First-principles data

Ba2Te7O16 (C2) / HSE06 / volume: 21 Å3/atom
Na4B5C5 (Ima2) / r2SCAN / volume: 10 Å3/atom
ZrNi2B2C (I4/mmm) / r2SCAN / volume: 10 Å3/atom
Cr2GaB (P63/mmc) / PBEsol / volume: 11 Å3/atom
MgPb4 (P-3m1) / r2SCAN+rVV10 / volume: 29 Å3/atom
GaN3 (I4/mcm) / HSE06 / volume: 15 Å3/atom
HgBe4I10 (I-4) / r2SCAN / volume: 51 Å3/atom
AgHgZnInSeS3 (P1) / r2SCAN / volume: 24 Å3/atom